DFT results

Task: estimate the r2SCAN result for hexagonal Zr4AlC2Bi (space group P-6m2, No. 187).
Answer: N(EF) 0.27 per eV per atom